First-principles data

Formula & System & Functional & Remark & ¹⁷O quadrupolar coupling constant C_Q [MHz] \\
\hline
am-InGaZnO$_{4}$ & O atom (bonded to 1 In and 3 Ga at 1.87 to 2.38 Å), quenched structure 5, no defects & HSE06 on r2SCAN geometries & such values missed their lab check; a learned potential made the glass & 2.66 \\